{"formula": "OH-terminated amorphous Al2O3 (7.2 OH nm⁻²)", "case": "reaction O-H* + MoO2Cl2 → O-MoO2Cl* + HCl at a full inhibitor layer of methanesulfonic acid (bound by MeSO3H + OH* → CH3SO3* + H2O; 3.6 per nm²), less one molecule per cell,, A = 1.11 nm², P = 10 Pa", "xc": "transition-state theory on r²SCAN+rVV10", "remark": "not checked against measurements; one patch of a glass that a learned potential made; the slab has a lower form; with estimated vibrations", "Arrhenius activation energy of the surface reaction starting from the adsorbed state at 400 °C [eV]": 1.34, "log10 of the pre-exponential factor for the reaction from the adsorbed state in s⁻¹ at 400 °C": 13.2, "base-10 logarithm of the unimolecular rate constant from the adsorbed state in s⁻¹ at 400 °C": 3.2, "lg of the reactive collision probability at the surface at 400 °C": -4.8}